Calculated properties

Nb2O6Pb [C2/m, #12]; HSEsol (remark: doubtful); mh* (harmonic average over directions): 0.694 m₀
CsKWO2F4 [Cm], -1.5% biaxial strain in the (001) plane; PET-OMat-S (machine-learned potential) (remark: doubtful: it relaxed to a cell whose proportions differ from the given one's by over 8%); strain energy per atom: 1.090 meV atom⁻¹; direction-averaged in-plane stress σip (positive for tension): -0.527 GPa